DFT results

- interstitial O at the coincidence interface of tetragonal WSi2(110) with Ta-terminated WC-type TaN(0001), one solute atom per 0.71 nm², matched at 4:9 surface cells, rotated by 0.2°, TaN strained by 3.1% and 2.3%: DFT (r2SCAN) (remark: not checked against measurements; an idealized interface, with no sites tried inside the TaN) segregation energy from an interstitial site in bulk WSi2 (negative if bound) (most stable site) -4.51 eV